AM05 predicts that tetragonal TaAlC2 in P4/mmm, No. 123 has a cell volume per atom of 10.3 A^3/atom.
GAM predicts that H4SnNI3 in R3 has a cell volume per atom of 30.4 A^3/atom.